Computed values

Q: What does HISS give for near-interface H interstitial in the m-ZrO2(001)/a-SiO2 stack (d = 1.5 Å from interface 1 into a-SiO2, bonding: 1 O (q = +1), 1 Si (q = -1)) (remark: one site in one model; a metastable level in HSE06; includes a wider rearrangement of the stack; the H stays a proton, with its electrons on the stack's own atoms; not converged with the cell's size; its depth differs with its charge; the same calculation in HSE06 missed its lab check)?
A: The transition level above valence band of monoclinic ZrO2 (+1/0) is 6.01 eV.